Simulation summary

r2SCAN gives CuAl2PN4 (Pmn21) a volume per atom of 10.0 Å3/atom.